Calculated properties

r2SCAN+rVV10 gives monoclinic ZrO2, space group P21/c, with Sr on 3.12% and Nb on 6.25% of cation sites (zero pressure, one Zr29Nb2SrO64 SQS) a Z*(Nb), mean of 6.29 e, a Z*(Zr), mean of 5.33 e, a Z*(Sr), mean of 2.61 e and a Z*(O), mean of -2.65 e.